Calculated properties

crystal	case	method	remark	surface energy γ (mean of both faces, relative to the crystal and free HF and H2O at 0 K) [J/m^2]	formation energy relative to bulk monoclinic P21/c and gas-phase HF and H2O at 0 K [meV per cation]	E_rel of the parent crystal (reference: bulk monoclinic P21/c) [meV per cation]	vacuum level offset ΔE_vac (positive polar face minus negative polar face) [eV]
free-standing (001) slab of polar orthorhombic (Pca21) HfO2 with 4 cation layers	polar axis c, with 1 × (F⁻ added on the positive face and O replaced by F on the negative face) per 26 Å² cell	r2SCAN+rVV10	not checked against measurements	1.36	600.1	44.8	-1.09